Computed values

| compound | space group | system | functional | remark | result |
|---|---|---|---|---|---|
| molybdenum (Mo) | Im-3m | [1-10]-oriented step edge on the (110) face, unreconstructed, monatomic step, from vicinal (9 9 -2), terrace width 14.1 Å | GGA-PBEsol | the same calculation in r2SCAN+rVV10 missed its lab check | step formation energy per period 813 meV; step formation energy per length 183.7 meV/Å |
| gaseous LaCl3 | - | name: lanthanum trichloride | r2SCAN-D4//ωB97X-D3(BJ) | not checked against measurements | adiabatic ionization energy 9.87 eV; vertical electron affinity 1.42 eV; adiabatic electron affinity 1.49 eV; anion vertical detachment energy 1.62 eV |
| gallium-doped rocksalt Zn0.67Mg0.33O, dopant site fraction 12.5%, compensating cation-vacancy site fraction 6.25% | - | stress-free, Zn23Mg16Ga6O48 SQS supercell, one configuration | r2SCAN+rVV10 | - | effective coordination number of Zn 5.7; mean bond length of Zn 2.107 Å; effective coordination number of Mg 5.9; mean bond length of Mg 2.095 Å; effective coordination number of Ga 5.4; mean bond length of Ga 1.983 Å |
| bare W(110) | - | reaction OMe* + H* → MeOH (ligand's removal by adsorbed hydrogen; following MeOH → OMe* + H*), 1.13 nm² cell | transition-state theory on RPBE//r2SCAN+rVV10 | not checked against measurements; the products lie above the transition state | log10 of the rate constant of crossing the barrier in s⁻¹ (100 °C) -8.5; log10 of the rate constant of crossing the barrier in s⁻¹ (200 °C) -3.8; log10 of the rate constant of crossing the barrier in s⁻¹ (300 °C) -0.8; log10 of the rate constant of crossing the barrier in s⁻¹ (400 °C) 1.4 |
| dipalladium silicide (Pd2Si) | P-62m | hydrogen trapped by the palladium vacancy, lowest-energy Pd site, H coordinated by 2 Pd | r2SCAN+rVV10 on rescaled r2SCAN geometries | not checked against measurements | binding energy of interstitial H to the vacancy (positive if they attract, without zero-point energy) 0.40 eV; binding energy of interstitial H to the vacancy (positive if they attract, with zero-point energy from r2SCAN) 0.38 eV |
| zinc blende gallium monophosphide | - | native phosphorus interstitial (P_i), charge +1, Cs symmetry, local vibrational mode: the 6th highest of 6 found about its light atoms, mostly of atoms other than the defect's P, in a phonon gap | r²SCAN | its lab check passed, but had no case like this; further local modes may be missing | harmonic wavenumber 302 cm-1 |
| MeSO3H adsorbed on bare Co(0001) | - | coverage 1.19 per nm², intact | rev-vdW-DF2 | the same calculation in r2SCAN+rVV10 missed its lab check; at best metastable, as a reacted form is lower in r2SCAN+rVV10 | adsorption energy (negative if bound) -0.69 eV |
| TiSi2 | Fddd | free-standing 1.07 nm thick (001) film, with a the shortest axis and c the longest, 5 atomic layers, with 5.1 F atoms/nm² adsorbed in an ordered layer on the top face, 300 K, current along [1-10] | RPBE on rescaled r2SCAN geometries | not checked against measurements | ballistic conductance per width 4.55 G₀/nm; ballistic conductance per cross-sectional area 0.327 ×10¹⁵ S/m²; ratio to the bulk's ballistic conductance per area 0.534; ratio to the bulk's conductivity (at the same constant relaxation time) 0.348 |
| gas-phase reaction SiCl3I → SiCl3 + I | - | - | a collision-limit estimate on ωB97M(2)//PBE0-D3(BJ) | not checked against measurements | log10 of an upper bound on the high-pressure rate constant in s⁻¹ (200 °C) -16.7; log10 of an upper bound on the high-pressure rate constant in s⁻¹ (300 °C) -10.8; log10 of an upper bound on the high-pressure rate constant in s⁻¹ (400 °C) -6.7 |
| the gas-phase dissociative ionization e⁻ + AlClBr2 → AlClBr⁺ + Br + 2 e⁻ | - | - | CCSD(T)//ωB97X-D3(BJ) | not checked against measurements | thermochemical threshold energy at 0 K 11.90 eV |
| reactant complex of the gas-phase oxidative addition CoCp(CO) + CH3OH → CoH(CH3O)Cp(CO) | - | triplet electronic state | PW6B95-D3(BJ)//ωB97X-D3(BJ) | not checked against measurements | enthalpy at 298 K relative to the separated reactants -33.4 kJ/mol |
| decomposition of SiHOH* to OH* + SiH* on the Si-terminated (10-11) facet of hexagonal-phase MoSi2 | - | - | r2SCAN+rVV10//rev-vdW-DF2 | the same calculation in rev-vdW-DF2 missed its lab check | activation barrier from the adsorbed reactant 0.23 eV |
| H_i near the SiO2/GaN interface, both polar faces of GaN | - | GaN side of interface 2, 4.8 Å in, N face (000-1) against SiO2, bonds to 1 N when q = +1, to 3 Ga when q = -1 | HSE | one site in one model | net spin moment (charge state -1) 0.00 μB; length of the H atom's shortest bond, to Ga (charge state -1) 1.776 Å; intrinsic atomic orbital (IAO) charge of the H atom (charge state -1) -0.24 e |
| Al(N(CH3)2)3I surface species on the Al-terminated (110) facet of Al3Ti | - | - | optB88-vdW//rev-vdW-DF2 | the same calculation in rev-vdW-DF2 missed its lab check | formation energy (against Al(s), CH4(g), NH3(g), HI(g) and H2(g)) 0.65 eV |
| a-SiO2 slab with 4.1 surface OH per nm² | - | MoO2Cl2 adsorbed on a full inhibitor layer of benzotriazole (bound by benzotriazole + OH* → C6H4N3* + H2O; 2.1 per nm²), less one molecule per cell,, simulation cell cross-section 1.45 nm² | transition-state theory on optB88-vdW//r2SCAN+rVV10 | not checked against measurements; a better pose may have been missed; one patch of a glass that a learned potential made; the reference layer relaxed to a lower form; the slab has a lower form; with estimated vibrations | Arrhenius activation energy of molecular desorption (400 °C) 0.79 eV; log10 of the rate constant of molecular desorption in s⁻¹ (250 °C) 9.8; log10 of the rate constant of molecular desorption in s⁻¹ (400 °C) 11.5; log10 of the rate constant of molecular desorption in s⁻¹ (550 °C) 12.6 |
| 2H-WS2 | P63/mmc | Ti on W's site | DD-RSH-CAM | this method missed its lab check on levels | zero phonon line (hole capture at charge -2) 0.84 eV; relaxation energy (hole capture at charge -2) 0.02 eV; emission peak if radiative (hole capture at charge -2) 0.82 eV; emission width at 300 K (hole capture at charge -2) 0.08 eV |
| amorphous Si3N4 with 4.3 NH2 and 4.3 NH per nm² | - | reaction Ru(tmm)(CO)3 → RuC7H6O3(NH2)* (in which the surface's Si-N bond parts, with what it took from the surface in brackets; Ru(tmm)(CO)3 = tricarbonyl(trimethylenemethane)ruthenium), 1.16 nm² cell | HSE06-D3(BJ)//r2SCAN+rVV10 | not checked against measurements; its edge-sharing tetrahedra may be unusually reactive; one patch of a glass that a learned potential made; the slab has a lower form | reaction energy (from the separated reactants to the adsorbed products) -0.72 eV |
| elemental silicon-I | - | complex of a substitutional nitrogen dopant and a substitutional gold dopant (N_Si–Au_Si), charge 0, spin 1, about C3v symmetry, nucleus: N with 3 Si at 1.85 Å, part of the defect, 2.97 Å from the atom with the most spin | r2SCAN on HSE06 geometries | the ground state is unsure | quadrupole coupling eQVzz/h of ¹⁴N -3.01 MHz; net spin on the atom (in its Voronoi cell) 0.015 electrons |
| monoclinic HfO2, space group P21/c, doped with scandium (6.25% of cation sites) and containing 1.56% compensating oxygen vacancies | - | polar-phase (111) in-plane lattice, ε∥ = 0%, this phase in its lowest-energy epitaxial orientation, single quasirandom Hf30Sc2O63 supercell | DFT-LDA | not checked against measurements; the monoclinic phase is strongly distorted | mean static permittivity (at fixed strain) 22.9; static permittivity normal to the film (at fixed strain, with its long axis at about 55° to the film's normal, its twofold axis at about 55° to the film's normal and the normal within its acute angle) 20.6; mean optical permittivity 4.94; lowest principal static permittivity (at fixed strain) 15.7; middle principal static permittivity (at fixed strain) 21.3; highest principal static permittivity (at fixed strain) 31.7 |
| a-HfO2/ML-MoS2 | - | interstitial H (charge +1; 3.7 Å into the amorphous HfO2 from the interface; nearest its centre are H at 0.0 Å, O at 1.0 Å and O at 1.4 Å) in a stack | PBEsol on HSE06+D3(BJ) geometries | atoms' shifts narrowly missed their lab check; one small model of the interface | initial-state O 1s binding-energy shift caused by the defect (one atom 2.8 Å from the defect's centre) 0.25 eV; initial-state Hf 4f binding-energy shift caused by the defect (one atom 2.8 Å from the defect's centre) 0.18 eV; initial-state O 1s binding-energy shift caused by the defect (one atom 2.9 Å from the defect's centre) 0.14 eV; initial-state O 1s binding-energy shift caused by the defect (one atom 3.0 Å from the defect's centre) 0.19 eV; initial-state O 1s binding-energy shift caused by the defect (one atom 3.1 Å from the defect's centre) 0.16 eV; initial-state Hf 4f binding-energy shift caused by the defect (one atom 3.1 Å from the defect's centre) 0.20 eV |
| near-interfacial regular Zn-O bond in model 2 of the amorphous SiO2/InGaZnO4 stack, both layers being amorphous | - | 0.1 Å into the amorphous SiO2 from interface 1, total charge 0, reaction: Zn-O + H2O → Zn-OH + H-O | r²SCAN | one path at one site in one model; not checked against measurements | energy of the transition state relative to the neutral site alone and H2O in the gas 0.45 eV; energy of the final state relative to the neutral site alone and H2O in the gas -0.21 eV |
| a-Al2O3 slab with 7.2 surface OH per nm² | - | full inhibitor layer of ethanethiol (bound by EtSH + OH* → C2H5S* + H2O), 1.11 nm² supercell, coverage of 4.5 molecules/nm² | r2SCAN+rVV10 | one patch of a glass that a learned potential made; the full layer is unfavourable at 200 °C and 100 Pa; the slab has a lower form | mean length of the S-Al bonds to the surface 2.33 Å; mean Bader charge of a molecule's largest adsorbed fragment -0.77 e; change in the cell's dipole moment from the uninhibited surface (positive if its positive end points outward) -0.18 e Å |
| aqueous-phase rupture of the Si–O linkage in Si(OH)2F-OSiH3, a cluster mimicking SiO2, by a pair of HF molecules | - | associative alternative to the most favorable pathway found, 1 M etchant as a preformed complex, 3 added explicit waters | DLPNO-CCSD(T)/CBS//B3LYP-D4 plus ωB97M-V/SMD solvation | this method missed its lab check | Gibbs energy barrier at 25 °C (largest rise from the reactants or any minimum reached first) 59.3 kJ/mol |
| the reaction TiBr4(g) + 5/2 [AlCl3]2(g) + 7/2 H2(g) → TiAl(s) + 4 AlBrCl2(g) + 7 HCl(g) | - | - | r2SCAN+rVV10//rev-vdW-DF2 | this method missed its lab check, putting depositions too far uphill | electronic reaction energy 10.97 eV; reaction free energy with each gas at 1 bar (200 °C) 7.71 eV; reaction free energy with each gas at 1 bar (300 °C) 7.06 eV; reaction free energy with each gas at 1 bar (400 °C) 6.43 eV |